Crystal; Space group; Method; Magnetic moment per atom [μB/atom]
cubic GeLiPtY; F-43m; DFT (PBE); 0.0
tetragonal ditantalum silicide (Ta2Si); P4/nmm; DFT (PBE); 0.0
tetragonal Cl3CsLi2; I4/mmm; DFT (PBE); 0.0
monoclinic Ga3Pd7; C2/m; r2SCAN meta-GGA; 0.0
trigonal Cs2I3Rb; P-3m1; HSEsol; 0.0
tetragonal HHgI; P4/nmm; r²SCAN+D4; 0.0
triclinic Ca2CoGaO5; P1; r²SCAN+U; 0.0
trigonal CdMg5Sb4; P3m1; HSE06 hybrid DFT; 0.0
orthorhombic CsMn4PSe3; Amm2; r²SCAN+rVV10; 0.0
tetragonal Cu2MnSe4; I-42d; r2SCAN meta-GGA; 0.0
orthorhombic BNbRe2; Cmcm; r2SCAN meta-GGA; 0.0
orthorhombic Rb2Te4Zn3; Ibam; r²SCAN+rVV10; 0.0
monoclinic CrMnNaO4; P21/m; r²SCAN+rVV10; 0.0
BaThCl6; P-6; r²SCAN+rVV10; 0.0
orthorhombic MnNi4Y; Cmmm; r2SCAN meta-GGA; 0.8
monoclinic Ir2K6O7; C2/m; r2SCAN meta-GGA; 0.0